Computed values

crystal & space group & theory & volume [Å³/atom] \\
\hline
tetragonal AcRu$_{2}$Si$_{2}$ & I4/mmm & r2SCAN & 19.0 \\